Simulation summary

TiPtSi [F4̄3m, #216] | LDA | calculated smallest valence-to-conduction band gap at the same k-point: 1.678 eV
Mg₂SnGeN₄ [Pmn2₁, #31], under uniaxial strain of -0.5% in the [100] direction | DD-RSH-CAM | calculated smallest valence-to-conduction band gap at the same k-point: 3.348 eV